DFT results

crystal  symmetry  case  theory  remark  result
Cd$_2$HgSe$_3$  Cc  -  DFT-PBEsol  without LO-TO splitting  highest optical phonon frequency at Γ 189 1/cm
BeHg4S4Te  R3m  -  vdW-DF3-opt2  -  atomic volume 25.4 A^3/atom
ordered Sc$_{0.4}$In$_{0.4}$Al$_{0.2}$N  R3m  at 2 GPa  DFT-r2SCAN  -  atomic volume 11.2 A^3/atom
HgZn3Se3Te  P3m1  -  Stillinger-Weber (force field)  -  G$_{VRH}$ 24.63 GPa; aggregate Young's modulus Y (VRH) 65.78 GPa; C11 109.9 GPa; C12 54.32 GPa; C13 45.79 GPa; C33 92.77 GPa
SO$_3$  P2$_1$/c  +1.5% biaxial strain in the (001) plane  r2SCAN+D3(BJ)  without LO-TO splitting  highest optical phonon frequency at Γ 1526 1/cm
NbPdSi  P$\bar{6}$2m  -  r2SCAN+rVV10  -  formation energy -0.66 eV per atom
ordered K$_{0.75}$Rb$_{0.25}$F  Cmmm  -  PET-MAD-S 1.6+D3(BJ) (machine-learned potential)  -  formation energy -2.99 eV per atom
Co$_4$Pt  Immm  -  vdW-DF-cx  doubtful: it includes the strain energy of another functional's geometry  formation energy 0.00 eV per atom